DFT results

According to RPBE, the (0001) surface of ZrAl4C4 (space group P-3m1) (remark: on the second side of (0001), next to Al and C) has a RPBE energy barrier for dissociative chemisorption of H<sub>2</sub>(g) of 0.975 eV, a RPBE transition-state energy for H<sub>2</sub> dissociation of 0.98 eV and a RPBE energy of H<sub>2</sub> fragments coadsorbed on neighboring sites of 0.48 eV.